When a C atom (in C12H27HfO3; bonded to O and 3 C; one of 3 alike) of the adsorbed product of the step O-H* + Hf(OtBu)4 → O-Hf(OtBu)3* + tBuOH on hydroxylated α-Al2O3(0001) termination with 15.3 μ-OH/nm² (adsorbate coverage of 0.73 per nm²) is calculated with HSE06 ΔSCF on r2SCAN+rVV10 geometries (remark: not checked against measurements; the product may have lower forms), the core-level C 1s binding-energy shift (relative to C bonded to O and 3 C in gaseous Hf(OtBu)4) is -1.29 eV.
When a C atom (in CF2; bonded to 2 F, and to O and Si of the surface) of reacted CF2 (inserted into a surface Si-O bond) on a-SiO2 with OH coverage of 4.1 nm⁻² (adsorbate coverage of 0.69 per nm²) is calculated with PBEsol ΔSCF on r2SCAN+rVV10 geometries (remark: not checked against measurements; one small patch, and a learned potential made the glass; the surface is metastable, as it has a lower form; other products may be lower), the ΔBE(C 1s) vs. gas-phase CF2 (reference C bonded to 2 F) is -2.11 eV.
We ran PBEsol ΔSCF on r2SCAN+rVV10 geometries on a C atom (bonded to 4 F) of intact adsorbed CF4 on bare, unpassivated (-111) surface of the monoclinic polymorph of HfO2 (adsorbate coverage of 0.76 per nm²) (remark: not checked against measurements; less sure, as electrons probably drifted into a level that the hole pulls down) and found that its ΔBE(C 1s) vs. gas-phase CF4 (reference C bonded to 4 F) is -0.51 eV.
When a C atom (in CH3; bonded to 3 H, and to 3 Mo of the surface) of the adsorbed product of the step SiMe3* → SiMe2* + Me* (earlier: SiMe3(NMe2) dissociates at its bond to NMe2) on clean Mo(110) (adsorbate coverage of 0.89 per nm²) is calculated with RPBE ΔSCF on r2SCAN+rVV10 geometries (remark: not checked against measurements; the product may have lower forms), the C 1s core-level shift vs. C bound to 3 H and Si in gas-phase DMATMS after adding the work function of the adsorbate-free surface is -0.91 eV.
When a C atom (bonded to 2 H, N and C) of intact adsorbed BuNH2 on Ru(0001), with a quarter layer of O in hcp hollows (2×2) (coverage 0.99 per nm²) is calculated with r2SCAN ΔSCF on r2SCAN+rVV10 geometries (remark: not checked against measurements), the core-level C 1s binding-energy shift (relative to C bonded to 2 H, N and C in gaseous BuNH2, after adding the adsorbate-free surface's work function) is -0.45 eV, the initial-state part of the C 1s shift (relative to C bonded to 2 H, N and C in gaseous BuNH2, after adding the adsorbate-free surface's work function) is 1.61 eV and the final-state (screening) part of the C 1s shift (relative to C bonded to 2 H, N and C in gaseous BuNH2, after adding the adsorbate-free surface's work function) is -2.06 eV.
We ran RPBE ΔSCF on r2SCAN+rVV10 geometries on a C atom (bonded to 3 H and C; one of 3 alike) of intact adsorbed GaEt3 on TiN(111), with a full layer of O in the places of the next N, and H on one O in three (coverage 1.08 per nm²) (remark: not checked against measurements; an idealized termination; the hole is probably overscreened in this small cell) and found that its binding-energy shift of the C 1s photoemission line, vacuum-referenced by adding the adsorbate-free surface's work function, relative to C attached to 3 H and one C in gas-phase GaEt3 is -1.87 eV.
When a C atom (bonded to 1 C at 1.29 Å and 3 Si at 1.95 to 2.04 Å; bonded to the added C; 3.4 Å into the 4H-SiC from the interface at the C face (000-1) of 4H-SiC) at interstitial C (charge +2; 2.3 Å into the 4H-SiC from the interface at the C face (000-1) of 4H-SiC) in a stack of SiO2/4H-SiC (polar faces) is calculated with HSE06 ΔSCF (remark: atoms' shifts narrowly missed their lab check; one small model of the interface), the C 1s core-level shift relative to the same atom in the defect-free structure is 2.97 eV.
When a C atom (bonded to 2 H, N and C) of intact adsorbed HNEtMe on bare Si(100), with buckled dimers (p(2×2)) (coverage 0.85 per nm²) is calculated with HSE06 ΔSCF on r2SCAN+rVV10 geometries (remark: not checked against measurements), the core-level C 1s binding-energy shift (relative to C bonded to 2 H, N and C in gaseous HNEtMe) is 0.17 eV.
We ran RPBE ΔSCF on r2SCAN+rVV10 geometries on a C atom (bonded to 3 H and Al; one of 2 alike) of intact adsorbed AlMe2Cl on clean Cu(111) (adsorbate coverage of 1.14 per nm²) (remark: not checked against measurements) and found that its C 1s CLS (reference: C bonded to 3 H and Al in AlMe2Cl gas, WF of the adsorbate-free surface added) is -2.39 eV.
We ran HSE06 ΔSCF on r2SCAN+rVV10 geometries on a C atom (in C6H17N2OZr; bonded to 2 H, N and C; one of 2 alike) of the adsorbed product of the step O-Zr(NEtMe)3* + H2O → O-Zr(NEtMe)2(OH)* + HNEtMe (earlier: Zr(NEtMe)4 binds at O-H and loses NEtMe as HNEtMe) on a-InGaZnO4 with OH coverage of 6.9 nm⁻² (adsorbate coverage of 0.86 per nm²) (remark: not checked against measurements; one small patch, and a learned potential made the glass; the surface is metastable, as it has a lower form; the product may have lower forms) and found that its core-level C 1s binding-energy shift (relative to C bonded to 2 H, N and C in gaseous Zr(NEtMe)4) is -0.23 eV.
We ran RPBE ΔSCF on r2SCAN+rVV10 geometries on a C atom (in C5MoO5; bonded to O and Mo, and to 3 W of the surface; one of 2 alike) of reacted Mo(CO)6 (split into C5MoO5 (on W) and CO (on W)) on clean W(110) (adsorbate coverage of 0.88 per nm²) (remark: not checked against measurements; other products may be lower) and found that its C 1s core-level shift (work function of the adsorbate-free surface added) with respect to C bound to O and Mo in gaseous molybdenum hexacarbonyl is -3.93 eV.
We ran PBEsol ΔSCF on r2SCAN+rVV10 geometries on a C atom (in C2H5S; bonded to 3 H and C) of reacted EtSH (split into C2H5S (on N and Si) and H (on Si)) on clean β-Si3N4(0001) surface (adsorbate coverage of 0.67 per nm²) (remark: not checked against measurements; the surface is metastable, as it has a lower form; other products may be lower) and found that its C 1s binding energy shift relative to C bonded to 3 H and C in gas-phase ethanethiol is -0.19 eV.
We ran RPBE ΔSCF on r2SCAN+rVV10 geometries on a C atom (bonded to 2 C and 2 Co) of intact adsorbed dicobalt hexacarbonyl tert-butylacetylene on clean Rh(111) (adsorbate coverage of 1.01 per nm²) (remark: not checked against measurements; at best metastable, as a reacted form is lower) and found that its core-level C 1s binding-energy shift (relative to C bonded to 2 C and 2 Co in gaseous CCTBA, after adding the adsorbate-free surface's work function) is -1.53 eV.
We ran RPBE ΔSCF on r2SCAN+rVV10 geometries on a C atom (bonded to H and 2 C; one of 2 alike) of intact adsorbed NiCp2 on bare RuAl(110) (coverage 1.00 per nm²) (remark: not checked against measurements; partly dissociated, with a bond stretched by over 18%) and found that its C 1s binding energy shift relative to C bonded to 4 H in gas-phase CH4, with the work function of the adsorbate-free surface added is -2.51 eV.
When a C atom (in CH3; bonded to 3 H, and to O of the surface) of reacted AlMe2(OiPr) (split into C4H10AlO (on Ir and O) and CH3 (on O)) on 0.25 ML O(fcc)/Ir(111)-(2×2) (adsorbate coverage of 0.98 per nm²) is calculated with r2SCAN ΔSCF on r2SCAN+rVV10 geometries (remark: not checked against measurements; other products may be lower), the C 1s BE shift referenced to C with 3 H and one Al as bonded neighbours in Me2Al(OiPr) vapour, after addition of the adsorbate-free substrate's work function is 1.66 eV, the initial-state part of the C 1s shift (relative to C bonded to 3 H and Al in gaseous AlMe2(OiPr), after adding the adsorbate-free surface's work function) is 3.43 eV and the final-state (screening) part of the C 1s shift (relative to C bonded to 3 H and Al in gaseous AlMe2(OiPr), after adding the adsorbate-free surface's work function) is -1.77 eV.
We ran PBEsol ΔSCF on r2SCAN+rVV10 geometries on a C atom (in C2H6In; bonded to 3 H and In; one of 2 alike) of reacted InMe3 (split into C2H6In (on Al and Ni) and CH3 (on Al and Ni)) on clean NiAl(110) (adsorbate coverage of 1.08 per nm²) (remark: not checked against measurements; other products may be lower) and found that its ΔBE(C 1s) vs. C bonded to 3 H and In in InMe3(g) (adsorbate-free surface work function added) is -1.38 eV.